Simulation summary

We ran r2SCAN+SOC on a (010) slab of Zr3Ti2TaN6 (zirconium titanium tantalum nitride) (#12) (9.4 Å film) and found that its work function is 2.67 eV.

When intermetallic PtPd3Cu3(0001) (#148) (8.7 Å film) is calculated with r2SCAN+D3(BJ), the work function is 5.23 eV.

When intermetallic W8Mo(110) (#139) (6.7 Å film) is calculated with DFT-PBEsol, the work function is 4.98 eV.

We ran BEEF-vdW on Sc4GaGeC2(11-20) (#187) (6.5 Å film) and found that its work function is 2.93 eV.

When a thin (001)-oriented layer of Tm (about 8 Å thick, with La for the outermost Tm) is calculated with DFT-r2SCAN (remark: doubtful: the cell isn't fully relaxed), the work function is 2.82 eV.

When a (110) film of NbAu2Ag (about 8 Å thick) is calculated with WC, the work function is 4.57 eV.

When the (11-20) surface of MgAlB4 (P6/mmm) (7.6 Å film) is calculated with DFT-PBEsol, the work function is 4.65 eV.

When rhombohedral Ni3Se2(10-10) (5.1 Å film) is calculated with DFT-HSE06, the work function is 5.14 eV.

When the (100) surface of BaAg2InSe4 (I-42m) (3.6 Å film) is calculated with r2SCAN+D3(BJ)-ATM+SOC, the work function is 5.96 eV.

When a freestanding sheet of Mo4ReS8Se2 (#8) (1 layer) is calculated with rVV10, the work function is 4.26 eV.

We ran DFT-HSE06 on the (10-10) surface of Zr3Au3Cu2 (P-62m) (11.9 Å film) and found that its work function is 4.31 eV.

We ran DFT-HSE06 on a (100) slab of YAuCuSi2 (yttrium gold copper silicide) (#119) (10.1 Å film) and found that its work function is 4.20 eV.

We ran DFT-HSE06 on a (11-20) slab of Ni2AuInSb (nickel gold indium antimonide) (#156) (8.5 Å film) and found that its work function is 4.59 eV.

When a (001) slab of CaPt4Ge2 (calcium platinum germanide) (#136) (9.8 Å film) is calculated with DFT-r2SCAN, the work function is 4.47 eV.

We ran r2SCAN+SOC on a (001) slab of TiNb2Si6 (titanium niobium silicide) (#21) (13.1 Å film) and found that its work function is 3.97 eV.

We ran optB86b-vdW on a thin (001)-oriented layer of intermetallic ZrAgAl (about 11 Å thick (on the ordered crystal's own axes)) and found that its work function is 4.16 eV.

When intermetallic YFe4Sn6(001) (#121) (9.4 Å film) is calculated with DFT-r2SCAN, the work function is 4.59 eV.

When a thin (100)-oriented layer of intermetallic MoCo2Pt (about 7 Å thick) is calculated with DFT-PBEsol, the work function is 4.96 eV.

We ran DFT-r2SCAN on a (100) slab of HfTiB4 (hafnium titanium boride) (#119) (9.5 Å film) and found that its work function is 4.67 eV.

When the (010) surface of TaRh2 (Cmmm) (11.9 Å film) is calculated with DFT-r2SCAN, the work function is 4.79 eV.

We ran r2SCAN+rVV10 on intermetallic YNi2Zn(001) (#51) (19.6 Å film) and found that its work function is 3.59 eV.

When intermetallic Mg3RuPd2Sn3(10-10) (#189) (13.1 Å film) is calculated with DFT-PBEsol, the work function is 4.34 eV.

We ran HSEsol on intermetallic Ir2CoNi(100) (#119) (3.6 Å film) (remark: doubtful) and found that its work function is 5.15 eV.

We ran DFT-HSE06 on a (11-20) slab of AlSnS2 (aluminum tin sulfide) (#166) (8.6 Å film) and found that its work function is 5.47 eV.